Calculated properties

crystal	system	functional	remark	result
third transition state in the aqueous cleavage of the B-N bond of B(NH2)(OH)-NHB(NH2)2 (a cluster model of boron nitride) by OH⁻	3 further explicit waters, etchant at 1 mol/L, associative path; at this point: B-N breaks	ωB97M-V/SMD//B3LYP-D4	-	WBI(B–N_leaving) 0.25; IAO-derived charge of the boron center 0.86 e; IAO charge on the leaving N -0.79 e
clean (110) surface of tungsten	reaction Hf(MeCp)2Me(OMe) → C14H19HfO* + H* (by C-H scission; Hf(MeCp)2Me(OMe) = methoxo(methyl)bis(methylcyclopentadienyl)hafnium) at a full inhibitor layer of pyridine (bound by pyridine → C5H4N* + ½ H2; 4.7 per nm²), less one molecule per cell,, 1.48 nm² supercell	r2SCAN+rVV10	not checked against measurements; a product has no bond to the surface, and might desorb; the reference layer relaxed to a lower form	reaction energy with the products still adsorbed, referenced to the separated reactants -0.04 eV